compound	space group	functional	V/N [Å³/atom]
magnesium germanium phosphide	I-42d	HSE06+D3	21
HfTaFe4	P-3m1	r²SCAN+rVV10	14
Li4BaPb8	I4/mmm	r²SCAN	27
Nd5AlTe4	I4/m	r²SCAN+rVV10	32